the gas-phase dissociative ionization e⁻ + AsCl2(NEtMe) → AsCl(NEtMe) + Cl⁺ + 2 e⁻ was studied in PBE0-D3(BJ)//ωB97X-D3(BJ) (remark: not checked against measurements), where its thermodynamic energy threshold E_thr at 0 K equals 16.30 eV. the gas-phase dissociative ionization e⁻ + InH2(SiMe3) → InH2 + SiMe3⁺ + 2 e⁻ was studied in B2GP-PLYP-D3(BJ)//ωB97X-D3(BJ) (remark: not checked against measurements), where its thermodynamic energy threshold E_thr at 0 K equals 8.87 eV.